Q: What does DFT-r2SCAN give for oxygen-vacancy–fluorine complex near the interface of an amorphous Al2O3 film on amorphous InGaZnO4 (1.6 Å into the a-InGaZnO4 from interface 2) (remark: one site in one model; includes a wider rearrangement of the stack; a lower structure may be missing; not checked against measurements)?
A: The binding energy (positive if bound) relative to interstitial F 6.3 Å into the amorphous InGaZnO4 (Fermi level at the VBM of amorphous InGaZnO4) is 1.27 eV.